Computed values

Calculations on monoclinic Zr2NiP (P2_1/m) with DFT (r2SCAN) yield a shear modulus of 91 GPa and a Young's modulus of 230 GPa. Calculations on LuPdGa (P-62m) with DFT (r2SCAN) yield a shear modulus of 50 GPa and a Young's modulus of 131 GPa. With DFT (r2SCAN), we obtain for monoclinic CuGaSeS (Cc) a shear modulus of 36 GPa and a Young's modulus of 93 GPa. Calculations on face-centered cubic Co with DFT (r2SCAN) yield a shear modulus of 107 GPa and a Young's modulus of 276 GPa. Experimentally, it has a Young's modulus of 199.7 GPa (β (fcc), 298 K). Experimentally, Co (P63/mmc) has a shear modulus of 77.47 GPa (averaged experimental value referred to 0 K). With r2SCAN+rVV10, we obtain for orthorhombic BaInAlTe4 (I222) a shear modulus of 16 GPa and a Young's modulus of 40 GPa. With r2SCAN+rVV10, we obtain for cubic Hg3CdTe4 (P-43m) a shear modulus of 13 GPa and a Young's modulus of 36 GPa. With DFT (r2SCAN), we obtain for low-cristobalite GaPO4 a shear modulus of 25 GPa and a Young's modulus of 53 GPa. Calculations on cubic BaTcO3 (Pm-3m) with DFT (r2SCAN) yield a shear modulus of 104 GPa and a Young's modulus of 263 GPa. With DFT (r2SCAN), we obtain for Cd4Te2SeS (I-4) a shear modulus of 15 GPa and a Young's modulus of 41 GPa. With r2SCAN+rVV10, we obtain for Na2CaI4 (Cmmm) a shear modulus of 9 GPa and a Young's modulus of 22 GPa. With DFT (r2SCAN), we obtain for Co4GeO8 (F-43m) (no spin) a shear modulus of 83.9 GPa and a Young's modulus of 217 GPa. With DFT (r2SCAN), we obtain for Mg3PN (Pm-3m) a shear modulus of 85.9 GPa and a Young's modulus of 200 GPa. With DFT (r2SCAN), we obtain for hexagonal Fe6Al2B (P-62m) a shear modulus of 73 GPa and a Young's modulus of 190 GPa. Calculations on Co4Ga3Sn (R-3m) with DFT (r2SCAN) yield a shear modulus of 74 GPa and a Young's modulus of 193 GPa. Calculations on monoclinic Ni2CrS4 (Cm) with DFT (r2SCAN) yield a shear modulus of 44 GPa and a Young's modulus of 111 GPa. Calculations on BaRh12B6 (R-3m) with DFT (r2SCAN) yield a shear modulus of 87 GPa and a Young's modulus of 230 GPa.